Computed values

With PBEsol on r²SCAN geometries, we obtain for interstitial Ir in amorphous Na2Si2O5 (electron chemical potential at midgap) (remark: not checked against measurements; a learned potential made the glass) a most stable charge state of 1 e.
With HSE06 on r²SCAN geometries, we obtain for Zn-site Na at a perfect (undissociated) screw dislocation in zinc selenide in F-43m, cubic (b = 1/2⟨110⟩, line direction ⟨110⟩, lowest-energy core structure found, one defect per 16.0 Å of line) (remark: not checked against measurements) a most stable charge state (at the core, Fermi level at mid-gap) of -1 e, a most stable charge state (in the bulk, Fermi level at mid-gap) of -1 e and a transition level above the bulk valence band (+1/-1, at the core) of 0.72 eV.
Calculations on substitutional Sn on the Al site at a mixed-type threading dislocation with b = a + c in aluminum nitride in P63mc, hexagonal (b = (1/3)⟨11-23⟩, u = [0001], gliding on (1-100), lowest-energy core of those found, linear defect density 1/(10.0 Å)) with HSE06 on r²SCAN geometries (remark: not checked against measurements) yield a most stable charge state (at the core, Fermi level at mid-gap) of -1 e, a most stable charge state (in the bulk, Fermi level at mid-gap) of 1 e, a transition level above the bulk valence band (+1/-1, at the core) of 2.70 eV and a transition level above the bulk valence band (+1/-1, in the bulk) of 4.50 eV.
With HSE06 on r²SCAN geometries, we obtain for As on P's site at the P core of the 30° Shockley partial in InP in F-43m (Burgers vector 1/6⟨112⟩, line along ⟨110⟩, glide plane (111), core structure: glide set, with its core atoms paired along the line, one defect per 16.7 Å of line) (remark: not checked against measurements) a most stable charge state (at the core, Fermi level at mid-gap) of 0.00 e and a most stable charge state (in the bulk, Fermi level at mid-gap) of 0.00 e.
Calculations on an extra Cr atom in hydrogenated amorphous silicon carbonitride (SiCN:H) with 39% H (Fermi level at mid-gap) with HSE06 on r²SCAN geometries (remark: not checked against measurements; the glass is a bond-switching model; no lower charge was tried) yield a most stable charge state of 0.00 e.
Calculations on an extra W atom in fluorosilicate glass (SiOF) with 7% F (Fermi level at mid-gap) with r2SCAN (remark: not checked against measurements; the glass is a bond-switching model; no lower charge was tried) yield a most stable charge state of 0.00 e.
With HSE06 on r²SCAN geometries, we obtain for arsenic on the silicon sublattice at the Si-core Lomer dislocation in silicon carbide in F-43m, cubic (Burgers vector 1/2⟨110⟩, line along ⟨110⟩, glide plane (001), core structure: 5/7 ring, one defect per 12.3 Å of line) (remark: not checked against measurements; the crystal between the cell's cores is strongly sheared) a most stable charge state (at the core, Fermi level at mid-gap) of 1 e and a most stable charge state (in the bulk, Fermi level at mid-gap) of 1 e.
With r²SCAN+rVV10 on r²SCAN geometries, we obtain for sp²-bonded a-BN with one extra Rh atom (electron chemical potential at midgap) (remark: not checked against measurements; the glass is a bond-switching model; no lower charge was tried; the guest binds to a flaw of the glass in some cells) a most stable charge state of 0.00 e.